Relaxed structures from a DFT study of these cases, among others:
- the reaction HCl(g) → HCl(surface, split or whole) on a rearranged form of amorphous Si3N4 with NH2 and NH, after adsorbing 0.9 HCl per nm²
- the removal of one surface atom as NH3(g) on a rearranged form of amorphous Si3N4 with NH2 and NH, after adsorbing 0.9 HCl per nm²
- the reaction HCl(g) → HCl(surface, split or whole) on a rearranged form of amorphous Si3N4 with NH2 and NH, after adsorbing 1.7 HCl per nm²
- the removal of one surface atom as NH3(g) on a rearranged form of amorphous Si3N4 with NH2 and NH, after adsorbing 1.7 HCl per nm²
- the reaction HCl(g) → HCl(surface, split or whole) on a rearranged form of amorphous Si3N4 with NH2 and NH, after adsorbing 3.4 HCl per nm²
- the removal of one surface atom as NH3(g) on a rearranged form of amorphous Si3N4 with NH2 and NH, after adsorbing 3.4 HCl per nm²
- the reaction HCl(g) → HCl(surface, split or whole) on a rearranged form of amorphous Si3N4 with NH2 and NH, after adsorbing 5.2 HCl per nm²
- the removal of one surface atom as SiCl4(g) on a rearranged form of amorphous Si3N4 with NH2 and NH, after adsorbing 5.2 HCl per nm²

They can include metastable forms and reference structures, such as a clean host or a free molecule. Learned potentials proposed many of the starting structures, and made any amorphous part.

The surface at one coverage (Cl6H34N46Si31), relaxed in r2SCAN+rVV10 with the first 39 atoms held:
117
Lattice="10.7284 0 0 0.5929 10.8538 0 0 0 29" pbc="T T F"
H 2.188 4.547 2
H 5.754 2.33 2.18
H 10.494 4.261 2.169
H 3.997 7.335 2.398
H 6.981 8.052 2.417
H 3.483 2.948 2.589
H 6.258 10.457 2.727
H 5.228 4.859 2.786
Si 1.007 4.577 2.898
H 1.956 8.568 3.009
H 10.335 1.802 3.179
N 3.734 6.919 3.282
Si 5.192 1.868 3.478
N 3.711 2.662 3.536
N 8.811 6.255 3.483
H 2.967 10.382 3.474
N 5.474 0.144 3.553
H 8.732 0.884 3.605
H 11.187 8.916 3.608
N 0.959 6.191 3.706
Si 7.428 7.49 3.714
N 8.138 0.096 3.828
Si 4.791 5.75 3.882
Si 2.231 7.385 3.867
N 10.335 8.554 4.019
N 1.193 3.546 4.276
Si 10.277 6.88 4.401
N 3.258 10.443 4.433
Si 10.619 2.415 4.501
N 6.178 6.616 4.522
Si 6.697 0.455 4.707
N 6.376 2.136 4.84
Si 2.889 3.427 4.774
Si 9.291 9.658 4.783
Si 8.696 4.95 4.914
N 7.897 8.588 4.904
N 9.094 3.269 4.985
N 3.942 4.813 5.137
N 2.371 7.853 5.543
N 0.404 1.166 5.445
Si 2.07 0.786 5.517
Si 3.304 9.307 5.744
Si 7.575 2.956 5.786
N 9.863 5.914 5.78
N 7.279 4.685 5.926
N 3.015 2.16 5.955
Si 6.453 6.185 6.203
Si 6.713 8.972 6.166
N 4.935 8.921 6.285
N 7.226 10.632 6.341
N 9.861 10.208 6.46
N 2.358 10.406 6.733
Si 0.089 0.102 6.781
Si 3.999 5.005 6.852
N 8.284 2.013 7.065
N 7.168 7.551 7.114
N 5.022 6.299 7.197
Si 1.945 7.001 7.155
Si 7.999 0.308 7.3
N 2.382 5.284 7.351
Si 10.101 5.553 7.417
H 5.357 0.622 7.528
N 4.664 3.6 7.54
Si 3.675 2.213 7.563
Si 4.656 7.943 7.72
N 10.706 3.944 7.779
N 11.088 6.922 7.892
N 4.529 0.843 8.083
Si 9.687 2.523 8.085
N 10.702 1.089 8.199
N 2.97 7.951 8.172
H 5.238 3.723 8.37
Si 1.598 4.085 8.406
N 8.695 5.648 8.379
N 2.331 2.505 8.592
Si 7.806 7.071 8.621
H 8.449 4.813 8.911
N 7.68 0.31 8.991
N 5.312 8.976 8.965
Si 10.481 7.811 9.233
Si 1.384 1.202 9.255
N 8.829 8.255 9.281
Si 4.742 10.589 9.298
Si 2.456 9.033 9.44
N 0.759 9.144 9.44
H 8.173 10.255 9.431
N 8.881 2.829 9.538
N 3.024 10.642 9.458
H 5.568 8.533 9.84
N 1.638 4.758 10.021
H 11.094 9.91 9.981
Si 7.799 1.634 10.113
Cl 6.491 6.426 10.126
H 9.314 3.354 10.303
H 2.585 5.02 10.282
H 8.618 8.479 10.277
Cl 6.081 2.83 10.397
H 0.749 6.043 10.516
H 1.321 4.057 10.696
N 10.703 6.766 10.708
N 0.768 1.654 10.776
H 10.531 1.48 11.04
H 9.908 6.174 10.99
Cl 3.036 8.08 11.22
Cl 5.523 10.824 11.197
H 10.912 7.332 11.531
N 8.359 1.039 11.593
H 1.371 1.571 11.582
H 8.112 0.116 11.939
H 8.445 1.711 12.347
Cl 9.476 4.325 12.328
Cl 8.771 8.734 12.397
H 6.487 6.079 12.895
H 8.078 5.471 12.992
H 7.792 7.16 13.026
N 7.392 6.222 13.329
H 7.307 6.189 14.339

The surface at one coverage (Cl8H36N46Si31), relaxed in r2SCAN+rVV10 with the first 39 atoms held:
121
Lattice="10.7284 0 0 0.5929 10.8538 0 0 0 29" pbc="T T F"
H 2.188 4.547 2
H 5.754 2.33 2.18
H 10.494 4.261 2.169
H 3.997 7.335 2.398
H 6.981 8.052 2.417
H 3.483 2.948 2.589
H 6.258 10.457 2.727
H 5.228 4.859 2.786
Si 1.007 4.577 2.898
H 1.956 8.568 3.009
H 10.335 1.802 3.179
N 3.734 6.919 3.282
Si 5.192 1.868 3.478
N 3.711 2.662 3.536
N 8.811 6.255 3.483
H 2.967 10.382 3.474
N 5.474 0.144 3.553
H 8.732 0.884 3.605
H 11.187 8.916 3.608
N 0.959 6.191 3.706
Si 7.428 7.49 3.714
N 8.138 0.096 3.828
Si 4.791 5.75 3.882
Si 2.231 7.385 3.867
N 10.335 8.554 4.019
N 1.193 3.546 4.276
Si 10.277 6.88 4.401
N 3.258 10.443 4.433
Si 10.619 2.415 4.501
N 6.178 6.616 4.522
Si 6.697 0.455 4.707
N 6.376 2.136 4.84
Si 2.889 3.427 4.774
Si 9.291 9.658 4.783
Si 8.696 4.95 4.914
N 7.897 8.588 4.904
N 9.094 3.269 4.985
N 3.942 4.813 5.137
N 2.371 7.853 5.543
N 0.41 1.163 5.438
Si 2.078 0.788 5.516
Si 3.307 9.304 5.742
Si 7.573 2.96 5.786
N 9.862 5.914 5.782
N 7.278 4.686 5.926
N 3.016 2.164 5.963
Si 6.449 6.189 6.203
Si 6.714 8.969 6.169
N 4.936 8.928 6.291
N 7.227 10.634 6.342
N 9.864 10.213 6.454
N 2.364 10.406 6.73
Si 0.099 0.097 6.77
Si 3.987 5.015 6.851
N 8.279 2.023 7.083
N 7.169 7.551 7.114
N 5.013 6.308 7.186
Si 1.934 7.001 7.162
Si 8.005 0.309 7.285
N 2.368 5.287 7.34
Si 10.092 5.552 7.423
H 5.347 0.64 7.53
Si 3.665 2.232 7.578
N 4.655 3.617 7.555
Si 4.653 7.946 7.726
N 10.69 3.942 7.785
N 11.069 6.924 7.903
N 4.528 0.863 8.099
Si 9.703 2.514 8.083
N 10.72 1.089 8.185
N 2.965 7.954 8.169
H 5.189 3.767 8.407
Si 1.581 4.122 8.436
N 8.683 5.64 8.38
N 2.317 2.531 8.609
Si 7.778 7.057 8.634
H 8.42 4.814 8.906
N 7.711 0.277 8.983
N 5.309 8.982 8.973
Si 1.411 1.197 9.235
Si 10.47 7.823 9.236
N 8.806 8.234 9.317
Si 4.739 10.593 9.301
Si 2.434 9.045 9.416
N 0.737 9.177 9.359
H 8.21 10.213 9.409
N 3.019 10.646 9.433
N 8.976 2.717 9.61
H 11.039 10.007 9.756
H 5.554 8.537 9.851
N 1.544 4.846 9.982
Si 7.798 1.593 10.099
Cl 6.432 6.39 10.066
H 9.282 3.377 10.328
H 8.56 8.402 10.317
Cl 6.158 2.797 10.439
H 2.45 5.016 10.423
H 0.934 4.41 10.671
N 0.885 1.46 10.872
H 10.284 6.027 10.933
N 10.653 6.984 10.854
H 10.712 1.903 11.025
H 0.9 6.925 11.152
Cl 2.979 8.161 11.219
Cl 5.469 10.846 11.211
H 0.906 0.603 11.414
H 10.091 7.522 11.566
Cl 8.279 0.783 11.91
H 1.82 2.442 12.1
Cl 9.859 4.254 12.283
Cl 4.159 5.045 12.294
Cl 8.433 8.299 12.496
H 2.819 3.733 12.726
H 7.811 4.949 12.807
H 6.146 5.395 12.802
N 2.015 3.06 12.927
H 7.429 6.572 12.897
H 1.142 3.588 13.076
N 7.102 5.607 13.168
H 2.234 2.498 13.742
H 7.087 5.543 14.18
